Calculated properties

Task: estimate the r²SCAN result for an O vacancy decorated with NH near the interface of amorphous SiO₂ on amorphous InGaZnO₄ (2.2 Å from interface 1 on the amorphous InGaZnO₄ side) (remark: one site in one model; the glass itself may hold the carrier; the passivant doesn't stay bonded at the defect; includes a wider rearrangement of the stack; an unsure charge correction; the same calculation in HSE06 missed its lab check).
Answer: Et − Ev (+5/0), a-InGaZnO₄ 0.70 eV

Q: What does CCSD(T)//ωB97X-D3(BJ) give for the ligand-exchange pathway from TiH₂Br₂ + AlH₃ to TiH₃Br + AlH₂Br in the gas phase (remark: not checked against measurements)?
A: The 298 K reaction enthalpy is 55.3 kJ/mol.

Q: What does r²SCAN ΔSCF on r²SCAN+rVV10 geometries give for a Cl atom (in Cl2W; bonded to W) of reacted WCl6 (split into Cl2W (on Mo) and 4 × Cl (on Mo)) on adsorbate-free Mo(110) (adsorbate coverage of 0.89 per nm²) (remark: its lab check passed, but had no case like this; other products may be lower)?
A: The Cl 2p3/2 core-level binding energy relative to EF (calibrated against one experimental peak) is 198.43 eV.

Task: estimate the PBEsol on r²SCAN geometries result for the O primary knock-on atom (PKA) in InGaZnO₄ (indium gallium zinc oxide) (layered, Ga/Zn ordered, cell edges b < a < c, bound to 1 Ga and 3 In, 182 atoms in the cell, 0 K, PKA direction some 3° off [001] (56° from the nearest bond direction), aimed 1.7 Å wide of the O atom 4.5 Å ahead, one 15.7 eV recoil trajectory) (remark: not checked against measurements; may be off, as a trajectory didn't conserve energy well).
Answer: highest potential energy of any trajectory frame, referenced to the ideal crystal 10.82 eV

Q: What does PBEsol on HSE06 geometries give for an oxygen atom occupying a carbon lattice site next to a germanium atom occupying a silicon lattice site in 4H-SiC [P6₃mc] (4H polytype, charge +1, spin 1/2, on the hexagonal site of C and the quasi-cubic site of Si, about Cs symmetry, nucleus: Si with 4 C at 1.86 to 1.89 Å, 2.96 Å from the atom with the most spin)?
A: The ∫(ρ↑ − ρ↓) dV over the atom's Voronoi cell is 0.025 electrons.

Q: What does HSE06 give for a fluorine interstitial next to a fluorine interstitial in fluorite CaF₂ (most favourable atomic arrangement for each defect charge) (remark: the spin is unsure; the supercell may bias an open shell's anisotropy; not checked against measurements)?
A: The shift of the defect formation energy on -1.5% hydrostatic volume change, q = +1, Fermi level pinned at the valence band maximum is 164 meV, the shift of the defect formation energy on +1.5% hydrostatic volume change, q = +1, Fermi level pinned at the valence band maximum is -161 meV, the ΔEf at -2% biaxial strain in the (001) plane, lowest-energy defect orientation, q = +1, EF = E_VBM is 370 meV, the ΔEf at +2% biaxial strain in the (001) plane, lowest-energy defect orientation, q = +1, EF = E_VBM is -220 meV, the formation enthalpy change of the defect in charge state +1 with uniaxial loading along [110] to -1% strain, preferred orientation, Fermi energy at the valence-band edge is 36 meV and the formation enthalpy change of the defect in charge state +1 with uniaxial loading along [110] to +1% strain, preferred orientation, Fermi energy at the valence-band edge is -37 meV.

Task: estimate the r²SCAN molecular dynamics result for the recoil ejection of SiF3 from the surface of reconstructed a-SiO₂ surface with OH, further modified with 5.5 HF per nm² (23.74 eV of recoil energy imparted along the outward normal to the entire SiF₃ moiety, attached via 2 Si–O bonds with its Si lying 1.77 Å beneath the topmost atom, 1.45 nm² simulation cell, 0 K, single run) (remark: a learned potential made the glass).
Answer: peak restoring force on the SiF₃ group 7.61 eV/Å, height gain of the SiF₃ at peak restoring force 0.78 angstrom, θ of ejected SiF₃ (from the normal, on clearing the surface) 22 °, tangential translational energy of the SiF₃ fragment as it breaks free of the surface 0.73 eV, internal (rotational + vibrational) kinetic energy of the ejected SiF₃ as it comes clear 1.76 eV and slab KE as the SiF₃ fragment clears the surface 3.46 eV

Q: What does RPBE on rescaled rev-vdW-DF2 geometries give for Ir in place of one Si atom 5.1 Å below the Si-terminated C49-TiSi2(021) surface (axes a < c < b) (remark: the same calculation in rev-vdW-DF2 missed its lab check on pure metals; the real surface would probably be partly covered by its own adatoms)?
A: The formation energy of substitutional Ir on the Si site (referenced to the elemental solids) is 0.08 eV.

Task: estimate the optB88-vdW//rev-vdW-DF2 result for CH2 adsorbed on Si-terminated MnP-type RhSi(011) (axes b < a < c) precovered with 12.6 Si per nm² (1.58 nm² cell) (remark: the same calculation in rev-vdW-DF2 missed its lab check on clean surfaces; the search may have missed a lower arrangement of the layer).
Answer: ΔEf [CH₄(g)/H₂(g) reference] 0.15 eV and change in E_ads with respect to the pristine surface (positive = less strongly bound) -0.76 eV

Q: What does r²SCAN + transition-state theory with a kT/h prefactor give for a normal Si–Si bond in the vicinity of the Si(001)-SiO₂ interface (model no. 2) (1.9 Å into the Si from interface 1, total charge 0, reaction: Si-Si + HF → Si-F + H-Si) (remark: one path at one site in one model; an end point may not be fully relaxed; not checked against measurements)?
A: The log10 of the ZPE-corrected reverse rate constant in s⁻¹ at 125 °C is -16.1 and the log10 of the ZPE-corrected reverse rate constant in s⁻¹ at 400 °C is -4.0.

Q: What does r²SCAN+rVV10 give for Si at the coincidence interface of Ru(0001) with two sheets of graphene (substitutional solute, most open Ru site, 0.82 nm² of interface per solute atom, 13:16 commensurate surface cells, in-plane rotation 13.9°, graphene strained -1% and -1%) (remark: not checked against measurements; an idealized interface, with no sites tried inside the graphene)?
A: The segregation energy relative to a substitutional site in bulk Ru (negative = favorable segregation) is -1.12 eV.

Task: estimate the r²SCAN result for helium diffusing interstitially in GaAs (gallium arsenide) (path: the lowest for long-range travel, charge 0) (remark: this method missed its lab check).
Answer: migration volume (positive if pressure raises the barrier) 2.8 Å^3, strain derivative of the migration barrier for biaxial strain in the (001) plane (tensile positive) -15 meV/%, minimum strain derivative of the migration barrier over orientations, uniaxial stress along [110] (tensile strain positive) -24 meV/% and maximum strain derivative of the migration barrier over orientations, uniaxial stress along [110] (tensile strain positive) 10 meV/%

Task: estimate the HSE06 (partly with r²SCAN force constants) + T-matrix and Boltzmann transport result for a chlorine atom occupying an oxygen lattice site in rutile SnO₂ (defects of charge +1, no scattering by free electrons or holes, mean over crystal directions) (remark: the same calculation in r2SCAN missed its lab check on dopants that give free carriers; the defect's scattering is probably a little low; rough, as an atom is too loosely held to be harmonic).
Answer: defect concentration for a 10% reduction in lattice thermal conductivity at 300 K 4.2e+19 cm⁻³ and defect concentration for a 50% reduction in lattice thermal conductivity at 300 K 5.9e+20 cm⁻³

Task: estimate the r²SCAN+rVV10 on rescaled r²SCAN geometries result for a bromine interstitial in trigonal Ta₂N (tantalum nitride) [P3̄1m] (in 1 bar HBr + 1 bar H₂, provided no compound precipitates) (remark: not checked against measurements; the lowest interstitial has a host atom off its site, which may take a high barrier to reach; in the undisturbed crystal it would dissolve less, bind to vacancies more strongly and perhaps move faster; the small cell strains the interstitial, raising its energy).
Answer: common logarithm of the equilibrium Br-to-host atom ratio in solid solution at 100 °C -113.5, common logarithm of the equilibrium Br-to-host atom ratio in solid solution at 400 °C -65.3 and common logarithm of the equilibrium Br-to-host atom ratio in solid solution at 800 °C -42.9

Task: estimate the PBE0-D3(BJ)//ωB97X-D3(BJ) result for the prereaction complex for the ligand exchange Ni(CH₃)Cl(g) + Al(CH₃)₃(g) → Ni(CH₃)₂(g) + Al(CH₃)₂Cl(g) (total spin 1) (remark: not checked against measurements).
Answer: ΔH(298 K) relative to separated reactants -124.5 kJ/mol

Task: estimate the RPBE//rev-vdW-DF2 result for the reaction Al(C2H5)2(EtCp)* → Al(C2H5)(EtCp)* + C2H5* on Al-terminated Ni2Al3(10-11) (remark: an adsorbate's ring lies on the surface, and has nearly left its metal).
Answer: reaction barrier measured from the adsorbed reactant 0.86 eV